First-principles data

O vacancy with added H and F near the interface of HfO2/SiO2 on Si(001), d = 0.1 Å from interface 1 (upper Si(001)/a-SiO₂ interface) into amorphous SiO₂ by HSE06 (remark: one site in one model; not checked against measurements) -> passivation reaction energy (negative if exothermic) exchanging atoms with H2 molecules and F2 molecules (Fermi level at mid-gap of Si) -4.01 eV, passivation reaction energy (negative if exothermic) from HF (Fermi level at mid-gap of Si) -1.11 eV
cubic boron nitride, antimony in an interstitial position (Sbᵢ), at the global minimum of its migration energy profile by HSE06 (remark: depends on the cell's size; a rival form or path lies close; not checked against measurements) -> lowest principal value of the elastic dipole (positive if it expands the crystal) (charge +3, Fermi level at the valence band top) 53.8 eV, middle principal value of the elastic dipole (positive if it expands the crystal) (charge +3, Fermi level at the valence band top) 63.7 eV, highest principal value of the elastic dipole (positive if it expands the crystal) (charge +3, Fermi level at the valence band top) 63.7 eV
lone Ni ad-atom on Mo(100) by transition-state theory on PBEsol (remark: the same calculation in r2SCAN+rVV10 missed its lab check on barriers) -> rate per path of hopping in the easiest direction (25 °C) 1.8e-06 s⁻¹, rate per path of hopping in the easiest direction (100 °C) 0.0087 s⁻¹, rate per path of hopping in the easiest direction (250 °C) 140 s⁻¹, rate per path of hopping in the easiest direction (400 °C) 29000 s⁻¹
rhombohedral lanthanum aluminate, calcium on the aluminum site (Ca_Al) by r²SCAN with HSE06 band edges + a polaron self-interaction correction (remark: this method missed its lab check on levels) -> zero phonon line (electron capture at charge 0) 4.40 eV, relaxation energy (electron capture at charge 0) 1.32 eV, mean phonon energy (electron capture at charge 0) 61 meV, lower bound on the Huang Rhys factor (electron capture at charge 0) 21.7, classical barrier to nonradiative capture (electron capture at charge 0) 1.80 eV, emission width at 300 K (electron capture at charge 0) 0.73 eV